| Formula | Symmetry | Case | Theory | Remark | Result |
|---|---|---|---|---|---|
| Mg₃BiSb | P3m1, no. 156 | Hᵢ | r²SCAN, against HSE06's band edges | - | donor ionization energy 0.27 eV; ionization energy of the deepest defect level, measured from the nearer band edge 0.15 eV; acceptor level above the VBM 0.15 eV; H⁺ interstitial formation energy at the valence band edge 1.63 eV |
| Mg₂TeSe | R3m, no. 160 | Bi_Se | r²SCAN+rVV10, against HSE06's band edges | - | donor ionization energy 2.12 eV; acceptor level above the VBM 1.40 eV; ionization energy of the deepest defect level, measured from the nearer band edge 1.23 eV; photon energy ħω_max at the maximum of the defect emission band 0.97 eV; classical capture barrier 0.56 eV |
| rock salt MgO | - | Naᵢ | a hydrogen-like model (on r²SCAN's band mass) | a hydrogen-like estimate | donor ionization energy 0.05 eV; ionization energy of the deepest defect level, measured from the nearer band edge 0.05 eV |
| c-In₂O₃ | - | Mg_In | r²SCAN, against HSE06's band edges | - | donor ionization energy 1.49 eV; acceptor level above the VBM 1.11 eV; ionization energy of the deepest defect level, measured from the nearer band edge 1.11 eV; photon energy ħω_max at the maximum of the defect emission band 0.55 eV; classical capture barrier 0.07 eV |
| HgCd2S3 | Cc | Ge on S's site | r²SCAN+rVV10, against HSE06's band edges | - | donor ionization energy 0.51 eV; acceptor level above the VBM 1.24 eV; ionization energy of the deepest defect level, measured from the nearer band edge 0.51 eV; photon energy ħω_max at the maximum of the defect emission band 0.00 eV; classical capture barrier 0.01 eV |
| Hg₃CdSe₄ | Pmn2₁, no. 31 | Oᵢ | r²SCAN, against HSE06's band edges | - | donor ionization energy 0.09 eV; ionization energy of the deepest defect level, measured from the nearer band edge 0.09 eV |
| Cu₂CdSnTe₄ | I-42m, no. 121 | Mgᵢ | r²SCAN+rVV10, against HSE06's band edges | - | donor ionization energy 0.08 eV; ionization energy of the deepest defect level, measured from the nearer band edge 0.23 eV |
| Cd2Sn2SbAs3 | C2 | interstitial Cl | a hydrogen-like model (on r²SCAN+rVV10's band mass) | a hydrogen-like estimate | donor ionization energy 0.00 eV; ionization energy of the deepest defect level, measured from the nearer band edge 0.00 eV |
| BaAlBO₄ | Cm, no. 8 | Mn_Al | r²SCAN, against HSE06's band edges | - | donor ionization energy 4.03 eV; acceptor level above the VBM 3.02 eV; ionization energy of the deepest defect level, measured from the nearer band edge 3.02 eV |
| orthorhombic Y2W3O12 | Pbcn | interstitial P | r²SCAN, against HSE06's band edges | - | donor ionization energy 2.62 eV; acceptor level above the VBM 4.70 eV; ionization energy of the deepest defect level, measured from the nearer band edge 2.62 eV |
| Te₂O₅ | P2₁, no. 4 | N_O | r²SCAN, against HSE06's band edges | - | donor ionization energy 1.49 eV; acceptor level above the VBM 2.75 eV; ionization energy of the deepest defect level, measured from the nearer band edge 1.49 eV; photon energy ħω_max at the maximum of the defect emission band 1.84 eV; classical capture barrier 0.93 eV |
| Ag₃Cu₃P₂S₈ | P1, no. 1 | Hᵢ | r²SCAN, against HSE06's band edges | - | donor ionization energy 1.12 eV; ionization energy of the deepest defect level, measured from the nearer band edge 1.12 eV; acceptor level above the VBM 1.21 eV; H⁺ interstitial formation energy at the valence band edge 0.67 eV |
| PrTeI | Pmmn, no. 59 | Alᵢ | r²SCAN+rVV10, against HSE06's band edges | 4f levels left out | donor ionization energy 0.08 eV; ionization energy of the deepest defect level, measured from the nearer band edge 1.03 eV |
| SiTeS | P2₁/c, no. 14 | Ir_Si | r²SCAN+rVV10, against HSE06's band edges | - | donor ionization energy 2.14 eV; acceptor level above the VBM 1.12 eV; ionization energy of the deepest defect level, measured from the nearer band edge 1.12 eV |
| In₃AlAs₄ | P-43m, no. 215 | Naᵢ | a hydrogen-like model (on r²SCAN+rVV10's band mass) | a hydrogen-like estimate | donor ionization energy 0.01 eV; ionization energy of the deepest defect level, measured from the nearer band edge 0.01 eV |
| CsK2Au3Sb2 | R-3m | interstitial Na | a hydrogen-like model (on r²SCAN+rVV10's band mass) | a hydrogen-like estimate | donor ionization energy 0.02 eV; ionization energy of the deepest defect level, measured from the nearer band edge 0.02 eV |
| Mg₄TeSe₂S | P-4m2, no. 115 | Sb_Se | r²SCAN+rVV10, against HSE06's band edges | - | donor ionization energy 2.36 eV; acceptor level above the VBM 1.12 eV; ionization energy of the deepest defect level, measured from the nearer band edge 1.12 eV; photon energy ħω_max at the maximum of the defect emission band 1.27 eV; classical capture barrier 0.85 eV |
| BiSbTe₃ | P2/m, no. 10 | Cuᵢ | a hydrogen-like model (on r²SCAN+rVV10's band mass) | a hydrogen-like estimate | donor ionization energy 0.00 eV; ionization energy of the deepest defect level, measured from the nearer band edge 0.00 eV |
| orthorhombic Y₂Mo₃O₁₂ | Pbcn, no. 60 | substitutional vanadium on the molybdenum site | r²SCAN, against HSE06's band edges | - | donor ionization energy 4.05 eV; acceptor level above the VBM 1.73 eV; ionization energy of the deepest defect level, measured from the nearer band edge 1.73 eV |
| tetradymite-type Bi₂Te₂Se | - | Agᵢ | a hydrogen-like model (on r²SCAN+rVV10's band mass) | a hydrogen-like estimate | donor ionization energy 0.00 eV; ionization energy of the deepest defect level, measured from the nearer band edge 0.00 eV |
| In3AlO6 | R-3 | interstitial Cu | a hydrogen-like model (on r²SCAN's band mass) | a hydrogen-like estimate | donor ionization energy 0.03 eV |
| YSc₃O₆ | Ia-3, no. 206 | Co_Sc | r²SCAN, against HSE06's band edges | - | donor ionization energy 4.19 eV; acceptor level above the VBM 2.22 eV; ionization energy of the deepest defect level, measured from the nearer band edge 2.22 eV |
| Cd₅ZnO₆ | C2/m, no. 12 | Liᵢ | a hydrogen-like model (on r²SCAN's band mass) | a hydrogen-like estimate | donor ionization energy 0.00 eV; ionization energy of the deepest defect level, measured from the nearer band edge 0.00 eV |
| Bi₂O₂S | Pnnm, no. 58 | Ge_Bi | r²SCAN, against HSE06's band edges | - | donor ionization energy 0.28 eV; acceptor level above the VBM 1.29 eV; ionization energy of the deepest defect level, measured from the nearer band edge 0.57 eV |